Calculated properties

rhodium (Fm-3m, No. 225), cleavage fracture on a (111) plane decorated with Au_Rh substitutional defects, 4.0 Au atoms/nm² (1 per 4 primitive surface cells), charge-neutral supercell, cleaved between atomic layers 2.19 Å apart | r2SCAN meta-GGA (remark: not checked against measurements; r2SCAN probably overstates the clean faces' magnetism) | rigid ΔW_sep per Au atom (doped minus pure crystal): -1.00 eV | σ_max of the rigid traction–separation curve: 30.1 GPa | relative shift of the maximum traction from the pure-crystal value: -12.9 %